Computed values

Calculations on the gas-phase reaction Zr(NiPr2)(OMe)3 → ZrH(OMe)3 + iPrN=CMe2 with transition-state theory on PBE0-D3(BJ) (remark: not checked against measurements; the saddle lies below the separated products) yield a log10(k∞/s⁻¹) at 300 °C of -2.1 and a log10(k∞/s⁻¹) at 400 °C of 0.2.